DFT results

compound	case	theory	remark	result
gaseous SbMe3	name: trimethylantimony	binary-encounter-Bethe (BEB) theory on Hartree-Fock orbitals with an ωB97M-V threshold	not checked against measurements	electron collisional ionisation rate coefficient in a Maxwellian plasma with kT_e = 2 eV 6.5e-16 m³/s; electron collisional ionisation rate coefficient in a Maxwellian plasma with kT_e = 3 eV 4.2e-15 m³/s; electron collisional ionisation rate coefficient in a Maxwellian plasma with kT_e = 5 eV 2.3e-14 m³/s; electron collisional ionisation rate coefficient in a Maxwellian plasma with kT_e = 10 eV 1.1e-13 m³/s
asymmetric 48.9° grain boundary (1 -4 0)/(-10 -2 7) (Σ51) in bcc W	-	DFT-r2SCAN	-	maximum interstitial hole radius, hole centre to nearest atom centre 2.22 angstrom